formula; symmetry; case; theory; remark; result
In1 Mg4 P1 Te4; Imm2, #44; carriers: holes; HSE06 with spin-orbit coupling where it matters, averaged at 300 K, over all directions; -; average effective mass of holes with the HSE06 hybrid functional 0.76 m₀
Al3 Mo1 Zr2; R3̄m, #166; -; r2SCAN; the magnetic order is undecided; net magnetization 0.06 Bohr magnetons per atom
CdSnF4; C2/c; -; PBEsol; -; computed band gap 2.13 eV
Na1 S3 Th2; P6₃/mmc, #194; (0001)-oriented surface, same orientation, cut at a different position; r2SCAN; -; surface energy σ 0.62 J/m^2
Nb1 Re2 Ta2 W4; I4/mmm, #139; (001)-oriented surface; r2SCAN; -; surface energy σ 3.79 J/m^2
B13 Li3 N14; Pm, #6; (701̄)-oriented surface; r2SCAN+rVV10; -; surface energy σ 0.25 J/m^2
Be1 Cu2 S2 Se2 Si1; P1, #1; -; HSE06; -; computed band gap 2.76 eV
Nb1 Pt1; Pmmm, #47; (110)-oriented surface; r2SCAN; -; surface energy σ 2.11 J/m^2
2H-barium nickel trioxide; -; -; HSE06; -; "computed smallest valence-to-conduction band separation at the same k-point 3.26 eV; computed E_gap with SO coupling 3.23 eV"
Ca3 F16 Mg5; P2/c, #13; -; r2SCAN+U, scaled to measurement; -; Eem(Mn²⁺) from r²SCAN+U 2.24 eV
Np1 Pt3; P6₃/mmc, #194; -; PBEsol; -; "largest local moment 2.82 μB; magnetisation μ0M 0.51 T; absolute value of the spin polarization at EF 93 %; energy gain of the FM state over the most stable alternative spin configuration 18 meV per magnetic atom"
Al2 Fe1 Os1 Ta2; C2/m, #12; -; r2SCAN; -; "crystallographic density Dx 12.32 g/cm³; energy relative to competing phases 39 meV/atom; atomisation energy per atom 6.38 eV per atom; total DOS at the Fermi energy 0.60 per eV per atom"
Na7AgSi4O12; P1; -; r2SCAN; -; mean atomic volume 12.9 A^3/atom
Ir1 Ni1 Si4; Aea2, #41; -; r2SCAN; -; net magnetization 0.00 Bohr magnetons per atom
double perovskite lanthanum magnesium titanate; -; -; r2SCAN; -; "crystallographic density Dx 6.06 g/cm³; atomisation energy per atom 6.70 eV per atom"
Hf5 Pd16 Sc1 Si7; P4/mmm, #123; -; r2SCAN; -; computed band gap 0.00 eV
sphalerite zinc telluride; -; H interstitial (Hᵢ); r2SCAN+rVV10; -; "interstitial hydrogen binding energy -2.03 eV; relaxation volume of one H interstitial 14.6 Å³; net spin moment change of the simulation cell after inserting one hydrogen atom 1 μB"
K3Fe6Co18GeP14; Cmm2; -; r2SCAN; -; formation energy -0.39 eV per atom
Ga1 Sc2 Zr1; P4/mmm, #123; N interstitial (Nᵢ); r2SCAN; -; "interstitial nitrogen binding energy 4.26 eV; relaxation volume of one N interstitial 1.4 Å³; net spin moment change of the simulation cell after inserting one nitrogen atom -3.65 μB"
Al3 C3 Dy1; P6₃/mmc, #194; -; r2SCAN; -; formation energy -0.44 eV per atom
Cs1 Cu4 P2; R3̄m, #166; -; r2SCAN; -; surface energy for the energetically favored orientation and termination 0.41 J/m^2
Br1 Cs6 F35 Nb1 Ta5; P1, #1; -; HSE06; -; computed E_gap with SO coupling 4.41 eV
In7 O24 Pd1 Y8; P1̄, #2; -; r2SCANh; -; net magnetization 0.00 Bohr magnetons per atom
Pd5 Tl2 Y1; I4/mmm, #139; (001)-oriented surface, slab: large; RPBE; relaxed again to a c axis 8% longer than its try's; DFT-RPBE adsorption energy E_ads of O 2.20 eV
Ni2 O7 Y2; P1̄, #2; -; r2SCAN; -; mean atomic volume 13.3 A^3/atom
Cu1 O6 Pa1 Sr2; P2₁/c, #14; -; r2SCAN; -; mean atomic volume 14.5 A^3/atom
F35 Li6 Nb5 O1 W1; P1, #1; -; G0W0 with spin-orbit coupling; -; computed band gap 7.65 eV
LiAg2CuSi2S6; Pc; -; an optimally tuned hybrid (PBE-based, with a spin-orbit correction); -; computed Eg,dir − Eg,fund (OT hybrid functional) 0.03 eV
Ba6 O14 Ti3; C2/c, #15; -; r2SCAN+rVV10; -; "crystallographic density Dx 5.98 g/cm³; energy relative to competing phases 21 meV/atom; atomisation energy per atom 6.04 eV per atom"
Ge1 Si2; Pbam, #55; -; r2SCAN+rVV10; -; formation energy 0.04 eV per atom
Cu1 Ir4; P3̄m1, #164; -; r2SCAN; -; computed band gap 0.00 eV
Al1 Be2 N5 Si2; P2₁, #4; -; r2SCAN; -; "modulus of rigidity (G) 168 GPa; modulus of elasticity in tension 404 GPa"